Calculated properties

Q: What does r2SCAN give for Ca3Al2Ge2 [Immm]?
A: The phonon-limited resistivity at 300 K along the most conductive direction (r2SCAN) is 31.76 μΩ·cm.

Q: What does PBEsol give for B11 TiAg [P4/nmm, #129]?
A: The intrinsic resistivity at 300 K is 11 μΩ·cm.

Task: estimate the r2SCAN result for BaAl2 [P6/mmm].
Answer: r2SCAN resistivity of a square wire of width 8 nm at 300 K 67.5 μΩ·cm

Q: What does r2SCAN give for V2FeH2 [I4/mmm, #139]?
A: The calculated electronic band gap is 0.0 eV.